## (Zn, W)-codoped t-ZrO2 (P42/nmc) with dopants on 6.25% and 6.25% of cation sites, respectively, zero stress, one Zr28Zn2W2O64 special quasirandom structure (SQS)
r2SCAN+rVV10 results
V/N_cation: 33.68 Å³

## non-polar orthorhombic (Pbcn) HfO2 with Ba on 3.12% of the cation sites and Nb on 6.25% of the cation sites, stress-free, one quasi-random Hf29Nb2BaO64 cell
r2SCAN+rVV10 results
V/N_cation: 36.52 Å³

## Ti/C co-substituted zinc-blende AlN with cation-site Ti and anion-site C fractions of 2.08% and 2.08% respectively, zero stress, one Al47TiCN47 special quasirandom structure (SQS)
r2SCAN+rVV10 results
V/N_cation: 20.92 Å³

## w-ZnO:Cd with Cd at 8.33% of cation sites, (0001) film, 0% epitaxial strain, one Zn44Cd4O48 SQS supercell
r2SCAN+rVV10 results
V/N_cation: 24.03 Å³
axial ratio: 1.607
average internal structural parameter u: 0.3804
mean in-plane stress (tensile positive): 0.0 GPa

## polar orthorhombic (Pca21) Hf0.75Zr0.25O2 with Ca on 3.12% of the cation sites and compensating vacancies on 1.56% of the O sites, zero stress, one Hf23Zr8CaO63 special quasirandom structure (SQS)
r2SCAN+rVV10 results
V/N_cation: 33.47 Å³
mean polar off-site displacement of the anion sublattice from fluorite: 0.276 Å

## polar orthorhombic (Pca21) Hf0.75Zr0.25O2 with Gd on 6.25% of the cation sites and compensating vacancies on 1.56% of the O sites, stress-free cell, one SQS of composition Hf23Zr7Gd2O63, uniform +P to -P reversal, polar ↔ spacer layers
r2SCAN+rVV10 results
remark: 4f levels left out
transition-state volume per cation: 33.72 Å³
calculated band gap Eg (at the transition state): 4.23 eV

## GaN in the NaCl (B1) structure containing 4.17% lithium and 4.17% niobium on the metal sites, zero stress, one Ga44Li2Nb2N48 special quasirandom structure (SQS)
r2SCAN+rVV10 results
V/N_cation: 18.88 Å³

## rock salt Al0.75Sc0.25N with Mg on 4.17% of the cation sites and Si on 4.17% of the cation sites, stress-free, one quasi-random Al32Sc12Si2Mg2N48 cell
r2SCAN+rVV10 results
V/N_cation: 18.16 Å³